Formula	Space group	Theory	Result
alpha-NaAlO2	R-3m	r²SCAN	volume 9.4 Å³/atom
AgCsP2O6	P2_1/c, No. 14	DD-r2SCANH with spin-orbit coupling	calculated band gap 7.18 eV
RuBaO4	P2_1/c, No. 14	r²SCAN	largest atomic moment 0.79 μB; magnetisation 0.00 T; lead of parallel spins over the best other order -5 meV per magnetic atom
Sb2TeSe2	C2/m, No. 12	r2SCAN+rVV10	bulk modulus 26 GPa